Relaxed structures from a DFT study of Y on Al's site in Al4Sb3As (P-43m)

They can include metastable forms and reference structures, such as a clean host or a free molecule. Learned potentials proposed many of the starting structures, and made any amorphous part.

A periodic cell (Al47As12Sb36Y), relaxed in r2SCAN+rVV10 with forces of up to 0.11 eV/Å left:
96
Lattice="6.0351 12.0703 6.0351 6.0351 6.0351 -12.0703 -6.0351 12.0703 -6.0351" pbc="T T T"
Sb 0.004 15.098 -15.098
Al 1.463 16.644 -13.502
Sb 3.033 9.04 -12.073
As 0.008 12.07 -12.079
Sb -3.013 15.088 -12.074
Sb 3.032 15.069 -12.069
As 0.011 18.106 -12.077
Sb 3.033 21.132 -12.058
Al 4.585 10.635 -10.616
Al 1.464 13.506 -10.64
Al -1.435 16.657 -10.634
Al 4.593 16.664 -10.635
Al 1.455 19.558 -10.629
Al 4.594 22.709 -10.614
Sb 3.03 6.035 -9.063
Sb 0.004 9.054 -9.055
Sb 3.006 12.072 -9.054
Sb 0.03 15.075 -9.091
Sb 6.027 15.078 -9.063
Sb 3.029 18.109 -9.062
Sb 0.008 21.124 -9.059
Sb 6.048 21.127 -9.057
Sb -3.024 12.075 -9.042
Sb 3.019 24.151 -9.049
Sb 5.999 9.165 -8.933
Al 4.583 7.491 -7.474
Al 1.449 10.625 -7.486
Al -1.413 13.532 -7.509
Al 4.585 13.514 -7.488
Al 1.462 16.645 -7.51
Al 7.466 16.653 -7.494
Al 4.596 19.562 -7.494
Al 1.452 22.698 -7.488
Al 7.493 22.692 -7.482
Al 4.596 25.597 -7.487
Al 7.502 10.679 -7.427
Sb 8.982 15.021 -6.052
Sb -2.849 15.24 -6.112
As 0.055 18.124 -6.073
Sb 3.005 9.046 -6.035
Sb -3.022 9.066 -6.038
As 0.005 12.073 -6.036
As 6.01 12.078 -6.007
Sb 3.026 15.088 -6.04
As 6.035 18.107 -6.041
Sb 3.044 21.144 -6.045
Y -4.67 13.41 -4.743
Al 1.453 7.478 -4.604
Al -1.421 10.612 -4.58
Al 4.575 10.611 -4.589
Al 1.455 13.524 -4.594
Al 7.443 13.503 -4.567
Al 10.533 16.571 -4.617
Al -1.362 16.732 -4.579
Al 4.591 16.662 -4.592
Al 1.489 19.548 -4.638
Al 7.484 19.555 -4.593
Al 4.597 22.711 -4.585
Sb 3.031 6.046 -3.052
Sb -0.01 21.055 -3.098
Sb 0.008 3.006 -3.007
Sb -3.012 6.034 -3.021
Sb 0.023 9.032 -3.026
Sb 3.02 12.073 -3.021
Sb 0.025 15.098 -3.015
Sb 6.033 15.099 -3.008
Sb -3.01 18.107 -3.023
Sb 3.028 18.115 -3.024
Sb -2.885 12.014 -2.89
Al 1.47 4.613 -1.474
Al -1.436 7.48 -1.457
Al 4.598 7.48 -1.464
Al 1.449 10.628 -1.459
Al 4.586 13.525 -1.45
Al -1.448 19.553 -1.456
Al 1.418 22.605 -1.545
Al -1.39 13.543 -1.403
Al 1.465 16.674 -1.449
Al 7.489 16.669 -1.45
Al 4.59 19.563 -1.448
As 0.008 6.027 -0.006
Sb 3.019 9.042 -0.023
As 0.024 12.07 0.008
As 6.037 12.072 -0.007
Sb 3.026 15.093 0.002
As 0.005 18.111 -0.003
As 6.035 18.105 -0.004
Al 1.452 7.484 1.438
Al 4.584 10.617 1.421
Al 1.44 13.528 1.428
Al 7.484 13.521 1.441
Al 1.452 19.559 1.444
Al 4.599 16.659 1.451
Sb 2.964 12.042 2.955
Al 4.505 13.488 4.498
As 5.784 11.813 5.783

A periodic cell (Al23As6Sb18Y, charge +1, net moment 1 μB), relaxed in HSE06:
48
Lattice="-6.0351 -6.0351 6.0351 -6.0351 6.0351 6.0351 -6.0351 0 -12.0703" pbc="T T T"
Al -10.549 -1.449 -7.515
Al -7.505 1.353 -7.42
As -12.004 0.015 -6.075
Sb -8.975 -2.952 -6.034
As -5.988 -0.005 -6.022
Sb -9.027 3.04 -6.017
Y -11.058 -4.495 -4.599
Al -7.434 -1.429 -4.565
Al -10.6 1.44 -4.577
Al -4.591 1.484 -4.596
Sb -3.057 -0.025 -3.084
Sb -6.032 -3.004 -2.984
Sb -15.067 0.017 -3.004
Sb -9.027 0.01 -3.017
Sb -12.045 3.023 -3.034
Sb -12.334 -2.64 -2.626
Al -4.573 -1.454 -1.45
Al -10.585 4.577 -1.451
Al -13.479 1.476 -1.434
Al -7.459 1.457 -1.442
Al -10.531 -1.282 -1.268
Sb -9.018 -3.01 0.026
As -6.013 -0.012 -0.019
Sb -9.041 3.001 0.001
As -12.064 0.097 0.104
Al -4.561 1.43 1.392
Al -7.479 4.574 1.425
Al -13.509 -1.406 1.493
Al -7.439 -1.448 1.46
Al -10.585 1.501 1.52
Sb -2.974 -0.002 2.949
Sb -6.03 2.953 2.935
Sb -12.058 -3.002 3.029
Sb -5.995 -3.031 3.024
Sb -15.09 0.046 3.05
Sb -9.021 -0.014 3.02
Al -7.52 -4.633 4.476
Al -4.562 4.476 4.475
Al -10.588 -1.447 4.583
Al -7.458 1.441 4.566
Al -13.499 1.451 4.605
As -6.204 5.775 5.782
Sb -8.998 -3.043 6.007
As -12.062 -0.028 6.03
Sb -9.09 2.944 6.002
Al -7.482 -1.376 7.395
Al -7.529 4.471 7.434
Al -10.64 1.415 7.463

A periodic cell (Al23As6Sb18Y, charge -3, net moment 1 μB), relaxed in HSE06 with forces of up to 0.14 eV/Å left:
48
Lattice="-6.0351 -6.0351 6.0351 -6.0351 6.0351 6.0351 -6.0351 0 -12.0703" pbc="T T T"
Sb -9.03 0.044 -9.052
Al -7.442 1.526 -7.511
Al -10.545 4.481 -7.52
Al -10.541 -1.419 -7.428
As -6.019 0.024 -6.068
As -12.046 0.024 -5.999
Sb -9.002 3.019 -5.969
Sb -9.078 -3.004 -5.897
Y -11.134 -5.046 -5.077
Al -7.453 -1.412 -4.589
Al -4.611 1.467 -4.62
Al -13.477 -1.427 -4.497
Al -10.602 1.467 -4.541
Al -13.417 4.606 -4.472
Sb -11.963 -3.003 -3.025
Sb -6.022 -2.975 -2.972
Sb -9.022 0.014 -2.978
Sb -3.037 0.102 -3.023
Sb -15.071 0.037 -2.949
Sb -12.026 2.996 -2.921
Al -4.499 -1.454 -1.429
Al -10.65 -1.394 -1.416
Al -7.459 1.489 -1.425
Al -10.534 4.631 -1.449
Al -13.537 1.513 -1.341
Sb -9.063 -2.959 0.024
As -6.013 -0.014 -0.041
As -12.086 0.028 0.078
Sb -9.035 3.027 0.061
Al -4.566 1.417 1.393
Al -7.47 -1.405 1.458
Al -10.623 1.468 1.505
Al -7.478 4.614 1.525
Al -13.56 -1.372 1.563
Sb -12.054 -2.992 3.03
Sb -5.988 -2.922 3.017
Sb -15.141 0.158 3.012
Sb -5.99 2.948 2.972
Sb -9.038 0.025 3.065
Al -7.501 -4.412 4.563
Al -10.645 -1.407 4.632
Al -13.538 1.479 4.622
Al -7.462 1.49 4.642
As -6.612 5.484 5.381
Sb -9.063 -2.936 6.08
As -12.103 0.034 6.084
Sb -9.033 3.012 6.157
Al -10.639 1.438 7.533

A periodic cell (Al23As6Sb18Y, charge -1, net moment 1 μB), relaxed in HSE06 with forces of up to 0.10 eV/Å left:
48
Lattice="-6.0351 -6.0351 6.0351 -6.0351 6.0351 6.0351 -6.0351 0 -12.0703" pbc="T T T"
Al -10.577 -1.428 -7.48
Al -7.478 1.497 -7.502
As -6.017 0.043 -6.069
Sb -8.935 -2.893 -6.044
As -12.062 -0.007 -6.023
Sb -9.048 3.033 -6.018
Y -10.821 -4.807 -4.89
Al -7.421 -1.372 -4.573
Al -10.611 1.454 -4.595
Al -4.592 1.467 -4.625
Al -13.496 -1.458 -4.536
Sb -3.063 0.008 -3.069
Sb -6.04 -3.006 -3.008
Sb -15.092 0.003 -2.971
Sb -9.041 0.021 -3.011
Sb -12.042 3.026 -3.029
Sb -12.017 -2.95 -2.948
Al -4.572 -1.467 -1.463
Al -7.471 1.46 -1.451
Al -10.59 4.611 -1.453
Al -10.607 -1.383 -1.398
Al -13.496 1.49 -1.436
Sb -9.041 -2.984 0.015
As -12.074 0.038 0.039
As -6.033 -0.027 -0.034
Sb -9.072 2.996 0.003
Al -4.579 1.416 1.376
Al -13.53 -1.407 1.492
Al -7.468 -1.446 1.465
Al -10.619 1.451 1.486
Al -7.511 4.56 1.455
Sb -6.046 2.922 2.94
Sb -12.061 -3.015 3.008
Sb -6.018 -3.004 3.042
Sb -9.048 -0.01 3.035
Sb -3.005 0.03 2.979
Sb -15.017 0.056 3.108
Al -7.556 -4.56 4.524
Al -4.598 4.457 4.498
Al -10.625 -1.452 4.599
Al -7.478 1.44 4.604
Al -13.471 1.469 4.661
As -6.397 5.658 5.687
Sb -9.041 -2.999 6.043
Sb -9.134 2.924 6.043
As -12.076 -0.029 6.081
Al -10.661 1.399 7.532
Al -7.583 4.463 7.488

A periodic cell (Al23As6Sb18Y, charge +1, net moment 1 μB), relaxed in DD-RSH-CAM:
48
Lattice="-6.0351 -6.0351 6.0351 -6.0351 6.0351 6.0351 -6.0351 0 -12.0703" pbc="T T T"
Al -10.544 -1.451 -7.508
Al -7.502 1.355 -7.422
As -12.003 0.012 -6.074
Sb -8.975 -2.96 -6.023
As -5.986 -0.004 -6.023
Sb -9.026 3.037 -6.014
Y -11.081 -4.488 -4.613
Al -7.431 -1.426 -4.567
Al -10.602 1.438 -4.578
Al -4.593 1.487 -4.598
Sb -3.058 -0.025 -3.084
Sb -6.034 -3.003 -2.983
Sb -15.066 0.02 -3.006
Sb -9.027 0.011 -3.017
Sb -12.044 3.022 -3.031
Sb -12.324 -2.642 -2.624
Al -10.584 4.582 -1.454
Al -4.573 -1.453 -1.448
Al -13.479 1.473 -1.433
Al -7.458 1.456 -1.441
Al -10.529 -1.282 -1.265
Sb -9.014 -3.011 0.026
As -6.013 -0.013 -0.019
Sb -9.042 3.003 -0.001
As -12.064 0.098 0.106
Al -4.561 1.429 1.39
Al -7.478 4.575 1.424
Al -13.512 -1.403 1.493
Al -7.436 -1.448 1.461
Al -10.586 1.503 1.52
Sb -2.974 -0.001 2.95
Sb -6.032 2.951 2.934
Sb -12.059 -2.999 3.03
Sb -5.992 -3.029 3.027
Sb -9.021 -0.013 3.02
Sb -15.102 0.06 3.035
Al -7.516 -4.633 4.478
Al -4.556 4.473 4.473
Al -10.586 -1.447 4.586
Al -13.502 1.447 4.601
Al -7.456 1.44 4.57
As -6.209 5.763 5.774
Sb -8.994 -3.044 6.01
As -12.064 -0.028 6.028
Sb -9.091 2.943 6.003
Al -7.476 -1.38 7.401
Al -7.529 4.47 7.438
Al -10.643 1.414 7.463

A periodic cell (Al23As6Sb18Y), relaxed in DD-RSH-CAM with forces of up to 0.11 eV/Å left:
48
Lattice="-6.0351 -6.0351 6.0351 -6.0351 6.0351 6.0351 -6.0351 0 -12.0703" pbc="T T T"
Al -10.599 -1.403 -7.498
Al -7.495 1.494 -7.488
Sb -8.925 -2.856 -6.079
As -6.016 0.051 -6.065
As -12.064 0.013 -6.029
Sb -9.063 3.037 -6.019
Y -10.708 -4.744 -4.703
Al -13.522 -1.409 -4.56
Al -7.417 -1.362 -4.567
Al -10.614 1.456 -4.584
Al -4.577 1.469 -4.622
Sb -3.063 -0.014 -3.079
Sb -6.033 -2.998 -3.008
Sb -15.092 0.025 -2.977
Sb -9.039 0.03 -3.008
Sb -12.056 3.033 -3.036
Sb -12.087 -2.869 -2.902
Al -4.581 -1.451 -1.453
Al -10.586 -1.367 -1.377
Al -13.487 1.489 -1.439
Al -7.476 1.47 -1.448
Al -10.614 4.568 -1.417
Sb -9.024 -2.985 0.019
As -12.067 0.043 0.049
As -6.035 -0.01 -0.024
Sb -9.064 2.99 0.024
Al -4.578 1.424 1.392
Al -7.492 4.567 1.444
Al -13.482 -1.463 1.472
Al -7.461 -1.434 1.47
Al -10.613 1.455 1.5
Sb -6.045 2.946 2.949
Sb -12.03 -3.029 3.024
Sb -6.024 -3.006 3.041
Sb -9.042 -0.005 3.039
Sb -3.005 0.031 2.984
Sb -14.931 -0.077 3.187
Al -7.565 -4.594 4.502
Al -4.607 4.495 4.498
Al -10.601 -1.451 4.602
Al -7.479 1.449 4.595
Al -13.448 1.479 4.662
As -6.3 5.773 5.772
Sb -9.026 -3.011 6.046
Sb -9.122 2.949 6.029
As -12.05 -0.023 6.076
Al -10.645 1.421 7.525
Al -7.578 4.496 7.465

A periodic cell (Al23As6Sb18Y, charge +2), relaxed in DD-RSH-CAM:
48
Lattice="-6.0351 -6.0351 6.0351 -6.0351 6.0351 6.0351 -6.0351 0 -12.0703" pbc="T T T"
Al -7.519 1.577 -7.515
Al -10.606 -1.441 -7.435
As -12.045 0.017 -6.003
As -6.165 0.113 -5.981
Sb -9.104 3.129 -6.012
Sb -9.106 -3.042 -5.933
Al -13.425 -1.487 -4.551
Al -7.552 -1.425 -4.568
Al -10.615 1.492 -4.583
Al -4.595 1.492 -4.629
Y -10.5 -5.295 -4.539
Sb -11.932 -3.099 -3.058
Sb -3.098 0.004 -3.082
Sb -12.11 3.077 -3.074
Sb -6.058 -2.995 -3.036
Sb -14.991 0.001 -2.987
Sb -9.083 0.042 -3.005
Al -10.629 -1.445 -1.466
Al -4.601 -1.43 -1.452
Al -7.471 1.471 -1.492
Al -13.532 1.546 -1.413
Al -10.869 4.653 -1.371
Sb -9.005 3.13 -0.069
Sb -9.047 -2.956 0.021
As -6.036 0.033 -0.032
As -12.039 0.073 -0.028
Al -13.439 -1.422 1.412
Al -7.438 -1.41 1.44
Al -1.557 -1.416 1.41
Al -10.631 1.495 1.446
Al -4.571 1.46 1.394
Al -7.45 4.641 1.474
Sb -12.016 -2.964 3.046
Sb -6.002 -2.972 3.019
Sb -9.007 0.063 2.975
Sb -3.045 0.051 3.038
Sb -6.044 2.973 2.969
Sb -14.667 -0.368 3.598
Al -7.592 -4.497 4.459
Al -10.571 -1.368 4.61
Al -7.44 1.452 4.617
Al -13.328 1.551 4.819
As -6.318 5.903 5.738
Sb -9.025 -2.965 6.038
Sb -9.081 2.994 5.996
As -11.932 0.022 6.171
Al -10.527 1.478 7.584
Al -10.653 -1.448 10.511

A periodic cell (Al23As6Sb18Y, charge -2), relaxed in DD-RSH-CAM with forces of up to 0.14 eV/Å left:
48
Lattice="-6.0351 -6.0351 6.0351 -6.0351 6.0351 6.0351 -6.0351 0 -12.0703" pbc="T T T"
Sb -9.014 0.035 -9.089
Al -10.553 -1.434 -7.473
Al -7.419 1.497 -7.517
As -5.986 0.028 -6.058
Sb -9.012 -2.95 -5.964
As -12.056 -0.009 -6.02
Sb -8.997 2.997 -6.003
Y -11.006 -4.958 -5.076
Al -7.434 -1.387 -4.589
Al -10.606 1.444 -4.587
Al -4.565 1.451 -4.591
Al -13.498 -1.465 -4.523
Sb -11.957 -3.003 -3.032
Sb -6.03 -2.99 -3.004
Sb -15.096 0.01 -2.958
Sb -9.027 0.017 -2.997
Sb -2.979 0.101 -2.975
Sb -12.02 3.002 -2.976
Al -4.53 -1.45 -1.471
Al -10.542 4.645 -1.471
Al -10.636 -1.396 -1.429
Al -13.524 1.503 -1.396
Al -7.456 1.484 -1.45
As -6.022 -0.018 -0.059
Sb -9.069 -2.972 0.011
As -12.084 0.03 0.038
Sb -9.058 3.018 0.02
Al -7.473 -1.424 1.434
Al -4.562 1.411 1.357
Al -13.553 -1.37 1.514
Al -10.626 1.453 1.479
Al -7.518 4.591 1.503
Sb -6.021 2.911 2.931
Sb -12.064 -2.995 2.995
Sb -6.02 -2.949 3.013
Sb -9.046 0.001 3.034
Sb -15.098 0.167 3.016
Al -4.535 4.398 4.509
Al -10.663 -1.415 4.603
Al -13.512 1.484 4.638
Al -7.47 1.455 4.612
Al -7.414 -4.454 4.669
As -6.514 5.426 5.564
Sb -9.078 -2.948 6.035
As -12.126 0 6.082
Sb -9.142 2.909 6.072
Al -10.695 1.396 7.542
Al -7.565 4.41 7.544

A periodic cell (Al23As6Sb18Y, charge -4), relaxed in DD-RSH-CAM with forces of up to 0.14 eV/Å left:
48
Lattice="-6.0351 -6.0351 6.0351 -6.0351 6.0351 6.0351 -6.0351 0 -12.0703" pbc="T T T"
Al -7.204 -1.301 -10.491
Sb -9.025 0.013 -9.064
Al -7.436 1.498 -7.539
Al -10.53 -1.396 -7.42
As -6.024 -0.014 -6.099
As -12.042 0.032 -5.991
Sb -8.971 2.973 -5.976
Sb -9.097 -3.024 -5.886
Y -11.201 -5.099 -5.217
Al -4.661 1.469 -4.655
Al -7.453 -1.435 -4.593
Al -13.469 -1.408 -4.479
Al -10.59 1.466 -4.525
Sb -11.944 -3.054 -3.073
Sb -3.091 0.106 -3.066
Sb -6.014 -2.979 -2.954
Sb -9.023 -0.01 -2.97
Sb -15.069 0.028 -2.935
Sb -12.036 2.949 -2.889
Al -10.517 4.581 -1.453
Al -4.464 -1.461 -1.397
Al -10.669 -1.433 -1.428
Al -7.462 1.474 -1.413
Al -16.568 -1.452 -1.349
Al -13.539 1.485 -1.308
Sb -9.061 -2.97 0.022
As -6.002 -0.013 -0.034
As -12.089 -0.014 0.101
Sb -9.003 3.026 0.091
Al -4.573 1.419 1.434
Al -7.468 -1.391 1.455
Al -10.626 1.462 1.502
Al -13.576 -1.412 1.581
Al -7.441 4.63 1.569
Sb -5.968 -2.901 3.003
Sb -15.206 0.142 2.958
Sb -5.942 2.995 3.042
Sb -12.05 -2.998 3.057
Sb -9.03 0.033 3.075
Al -7.595 -4.343 4.474
Al -10.646 -1.384 4.648
Al -13.576 1.448 4.581
Al -7.456 1.505 4.658
As -6.765 5.545 5.207
Sb -9.081 -2.911 6.113
As -12.107 0.053 6.081
Sb -8.955 3.064 6.214
Al -10.6 1.445 7.526

A periodic cell (Al23As6Sb18Y, charge -3, net moment 1 μB), relaxed in DD-RSH-CAM with forces of up to 0.17 eV/Å left:
48
Lattice="-6.0351 -6.0351 6.0351 -6.0351 6.0351 6.0351 -6.0351 0 -12.0703" pbc="T T T"
Sb -9.027 0.045 -9.054
Al -7.441 1.528 -7.511
Al -10.546 4.482 -7.517
Al -10.538 -1.419 -7.425
As -6.02 0.023 -6.07
As -12.045 0.023 -5.999
Sb -9.001 3.021 -5.967
Sb -9.081 -3.008 -5.887
Y -11.132 -5.045 -5.081
Al -7.452 -1.41 -4.589
Al -4.612 1.466 -4.622
Al -13.474 -1.426 -4.495
Al -10.603 1.467 -4.542
Al -13.421 4.598 -4.474
Sb -11.953 -3.009 -3.031
Sb -6.023 -2.975 -2.972
Sb -9.022 0.014 -2.978
Sb -3.037 0.102 -3.024
Sb -15.071 0.039 -2.947
Sb -12.024 2.998 -2.92
Al -4.5 -1.454 -1.43
Al -10.651 -1.393 -1.415
Al -7.458 1.488 -1.424
Al -10.531 4.635 -1.448
Al -13.537 1.514 -1.337
Sb -9.064 -2.958 0.023
As -6.014 -0.016 -0.042
As -12.087 0.028 0.078
Sb -9.035 3.026 0.062
Al -4.567 1.415 1.39
Al -7.47 -1.405 1.458
Al -10.624 1.467 1.504
Al -7.478 4.614 1.524
Al -13.559 -1.369 1.565
Sb -12.054 -2.993 3.03
Sb -5.984 -2.922 3.018
Sb -15.147 0.169 3.006
Sb -5.989 2.948 2.972
Sb -9.037 0.025 3.065
Al -7.501 -4.412 4.561
Al -10.644 -1.407 4.633
Al -13.538 1.479 4.622
Al -7.461 1.489 4.642
As -6.619 5.481 5.38
Sb -9.061 -2.936 6.082
As -12.103 0.033 6.082
Sb -9.035 3.009 6.155
Al -10.641 1.435 7.533

A periodic cell (Al23As6Sb18Y, charge -1, net moment 1 μB), relaxed in DD-RSH-CAM with forces of up to 0.12 eV/Å left:
48
Lattice="-6.0351 -6.0351 6.0351 -6.0351 6.0351 6.0351 -6.0351 0 -12.0703" pbc="T T T"
Al -10.577 -1.427 -7.479
Al -7.478 1.497 -7.502
As -6.018 0.043 -6.071
Sb -8.937 -2.895 -6.04
As -12.062 -0.007 -6.023
Sb -9.049 3.034 -6.018
Y -10.816 -4.808 -4.889
Al -7.419 -1.37 -4.572
Al -10.611 1.453 -4.596
Al -4.595 1.466 -4.627
Al -13.494 -1.458 -4.535
Sb -3.065 0.008 -3.071
Sb -12.01 -2.953 -2.951
Sb -6.04 -3.006 -3.009
Sb -15.092 0.004 -2.97
Sb -9.042 0.021 -3.011
Sb -12.041 3.026 -3.029
Al -4.573 -1.466 -1.462
Al -10.591 4.612 -1.453
Al -10.606 -1.381 -1.397
Al -13.495 1.49 -1.436
Al -7.471 1.46 -1.45
Sb -9.042 -2.984 0.016
As -12.074 0.038 0.038
As -6.034 -0.028 -0.034
Sb -9.072 2.996 0.003
Al -4.58 1.414 1.374
Al -13.53 -1.405 1.491
Al -7.467 -1.446 1.466
Al -10.62 1.45 1.485
Al -7.51 4.56 1.455
Sb -6.047 2.92 2.938
Sb -12.061 -3.014 3.008
Sb -6.017 -3.005 3.043
Sb -9.047 -0.009 3.035
Sb -3.005 0.031 2.98
Sb -15.019 0.06 3.107
Al -7.558 -4.561 4.522
Al -4.599 4.457 4.498
Al -10.625 -1.451 4.6
Al -7.477 1.44 4.605
Al -13.47 1.471 4.663
As -6.399 5.657 5.686
Sb -9.04 -3 6.044
Sb -9.135 2.922 6.043
As -12.076 -0.03 6.08
Al -10.662 1.397 7.532
Al -7.584 4.463 7.488

A periodic cell (Al23As6Sb18Y, charge +1, atomic moments summing to 0.5 μB), relaxed in HSE06:
48
Lattice="-6.0351 -6.0351 6.0351 -6.0351 6.0351 6.0351 -6.0351 0 -12.0703" pbc="T T T"
Al -10.554 -1.448 -7.518
Al -7.508 1.359 -7.42
As -12.008 0.015 -6.071
Sb -8.967 -2.942 -6.044
As -5.989 -0.002 -6.021
Sb -9.032 3.039 -6.016
Y -11.027 -4.5 -4.601
Al -7.433 -1.428 -4.562
Al -10.599 1.439 -4.573
Al -4.585 1.483 -4.593
Sb -3.054 -0.027 -3.081
Sb -6.03 -3.006 -2.986
Sb -15.072 0.016 -3.002
Sb -9.028 0.009 -3.014
Sb -12.047 3.023 -3.036
Sb -12.328 -2.654 -2.643
Al -4.572 -1.456 -1.451
Al -13.48 1.475 -1.439
Al -7.46 1.458 -1.443
Al -10.588 4.572 -1.448
Al -10.538 -1.294 -1.278
Sb -9.018 -3.008 0.026
As -6.011 -0.011 -0.019
Sb -9.04 3.002 0.003
As -12.064 0.094 0.1
Al -4.56 1.433 1.394
Al -7.479 4.575 1.425
Al -13.507 -1.414 1.492
Al -7.441 -1.447 1.46
Al -10.583 1.5 1.518
Sb -6.033 2.955 2.934
Sb -12.057 -3.007 3.028
Sb -5.999 -3.03 3.022
Sb -9.021 -0.013 3.019
Sb -2.978 0.001 2.953
Sb -15.08 0.032 3.06
Al -7.525 -4.626 4.478
Al -4.567 4.476 4.476
Al -10.589 -1.448 4.578
Al -7.46 1.443 4.564
Al -13.498 1.455 4.607
As -6.205 5.783 5.787
Sb -9.005 -3.038 6.007
As -12.059 -0.025 6.032
Sb -9.087 2.946 6.003
Al -7.489 -1.376 7.4
Al -7.533 4.475 7.438
Al -10.637 1.421 7.466

A periodic cell (Al23As6Sb18Y), relaxed in HSE06:
48
Lattice="-6.0351 -6.0351 6.0351 -6.0351 6.0351 6.0351 -6.0351 0 -12.0703" pbc="T T T"
Al -10.598 -1.403 -7.502
Al -7.499 1.493 -7.486
Sb -8.923 -2.855 -6.089
As -6.015 0.048 -6.061
As -12.063 0.015 -6.029
Sb -9.063 3.037 -6.019
Y -10.7 -4.73 -4.695
Al -13.526 -1.41 -4.559
Al -7.422 -1.369 -4.565
Al -10.611 1.459 -4.581
Al -4.574 1.471 -4.619
Sb -3.062 -0.015 -3.078
Sb -6.033 -2.999 -3.007
Sb -15.095 0.024 -2.977
Sb -9.039 0.029 -3.008
Sb -12.057 3.034 -3.037
Sb -12.098 -2.87 -2.9
Al -4.579 -1.454 -1.455
Al -10.586 -1.374 -1.382
Al -13.487 1.489 -1.444
Al -7.477 1.471 -1.45
Al -10.611 4.564 -1.417
Sb -9.023 -2.986 0.019
As -12.066 0.041 0.047
As -6.033 -0.009 -0.022
Sb -9.062 2.99 0.024
Al -4.576 1.428 1.397
Al -7.494 4.566 1.445
Al -13.483 -1.466 1.474
Al -7.464 -1.435 1.472
Al -10.612 1.458 1.499
Sb -12.031 -3.029 3.023
Sb -6.026 -3.008 3.041
Sb -9.045 -0.004 3.037
Sb -3.004 0.029 2.983
Sb -6.045 2.948 2.952
Sb -14.933 -0.082 3.184
Al -7.565 -4.595 4.502
Al -4.606 4.494 4.498
Al -10.6 -1.453 4.6
Al -7.483 1.449 4.591
Al -13.454 1.478 4.656
As -6.29 5.783 5.782
Sb -9.027 -3.012 6.044
Sb -9.119 2.951 6.03
As -12.051 -0.021 6.075
Al -10.642 1.425 7.525
Al -7.577 4.497 7.464

A periodic cell (Al23As6Sb18Y, charge +2), relaxed in HSE06:
48
Lattice="-6.0351 -6.0351 6.0351 -6.0351 6.0351 6.0351 -6.0351 0 -12.0703" pbc="T T T"
Al -7.525 1.57 -7.512
Al -10.607 -1.441 -7.441
As -12.046 0.019 -6.006
As -6.16 0.11 -5.977
Sb -9.102 3.127 -6.011
Sb -9.091 -3.034 -5.95
Al -13.433 -1.484 -4.553
Al -7.552 -1.428 -4.563
Al -10.615 1.495 -4.581
Al -4.59 1.495 -4.624
Y -10.509 -5.253 -4.541
Sb -3.095 0.006 -3.08
Sb -12.108 3.078 -3.071
Sb -11.954 -3.086 -3.042
Sb -6.057 -2.997 -3.032
Sb -14.997 0.002 -2.99
Sb -9.083 0.043 -3.007
Al -10.621 -1.446 -1.467
Al -4.596 -1.431 -1.454
Al -7.471 1.469 -1.494
Al -13.53 1.541 -1.421
Al -10.866 4.646 -1.368
Sb -8.998 3.129 -0.069
Sb -9.043 -2.957 0.022
As -6.033 0.032 -0.031
As -12.038 0.069 -0.026
Al -13.434 -1.433 1.416
Al -7.44 -1.411 1.444
Al -1.56 -1.422 1.412
Al -4.569 1.464 1.398
Al -10.632 1.497 1.45
Al -7.451 4.64 1.477
Sb -12.014 -2.969 3.049
Sb -6.005 -2.973 3.019
Sb -3.045 0.048 3.034
Sb -9.009 0.063 2.976
Sb -6.044 2.976 2.97
Sb -14.679 -0.367 3.585
Al -7.587 -4.5 4.46
Al -10.568 -1.373 4.609
Al -7.445 1.457 4.613
Al -13.338 1.546 4.813
As -6.311 5.901 5.746
Sb -9.023 -2.969 6.034
Sb -9.081 2.995 5.998
As -11.934 0.022 6.167
Al -10.53 1.481 7.581
Al -10.649 -1.453 10.509

A periodic cell (Al23As6Sb18Y, charge -2), relaxed in HSE06 with forces of up to 0.12 eV/Å left:
48
Lattice="-6.0351 -6.0351 6.0351 -6.0351 6.0351 6.0351 -6.0351 0 -12.0703" pbc="T T T"
Al -10.555 -1.435 -7.478
Al -7.425 1.494 -7.517
As -5.986 0.028 -6.053
Sb -9.007 -2.946 -5.979
As -12.055 -0.006 -6.02
Sb -8.998 2.995 -6.007
Y -11.005 -4.941 -5.067
Al -7.437 -1.393 -4.588
Al -10.602 1.448 -4.584
Al -4.56 1.454 -4.587
Al -13.503 -1.463 -4.525
Sb -11.976 -2.996 -3.024
Sb -6.029 -2.99 -3.002
Sb -15.098 0.009 -2.959
Sb -9.027 0.015 -2.998
Sb -2.977 0.097 -2.974
Sb -12.023 3.002 -2.978
Al -4.53 -1.451 -1.471
Al -7.459 1.484 -1.453
Al -10.544 4.638 -1.469
Al -10.634 -1.401 -1.433
Al -13.524 1.502 -1.401
As -6.021 -0.015 -0.056
Sb -9.067 -2.972 0.01
As -12.081 0.03 0.037
Sb -9.057 3.016 0.019
Al -7.475 -1.426 1.436
Al -4.561 1.417 1.363
Al -13.55 -1.379 1.512
Al -10.623 1.457 1.481
Al -7.517 4.589 1.502
Sb -6.022 2.913 2.934
Sb -12.064 -2.998 2.997
Sb -6.022 -2.948 3.011
Sb -9.049 -0.001 3.032
Sb -2.981 0.031 2.979
Sb -15.093 0.147 3.018
Al -4.533 4.397 4.508
Al -10.661 -1.418 4.601
Al -13.517 1.483 4.633
Al -7.474 1.454 4.608
Al -7.414 -4.45 4.669
As -6.498 5.438 5.578
Sb -9.08 -2.948 6.034
As -12.123 0.003 6.082
Sb -9.139 2.911 6.07
Al -10.691 1.403 7.543
Al -7.565 4.409 7.543
